Simulation summary

- O vacancy near the interface of amorphous Al$_2$O$_3$ on the (001) surface of bixbyite In$_2$O$_3$, 4.0 Å into the amorphous Al2O3 from interface 1, at a site bonded to 3 Al: HSE06 (remark: one site in one model; this method missed its lab check) isotropic HFCC (27Al) of the atom with the largest spin population, charge state +1 531.0 MHz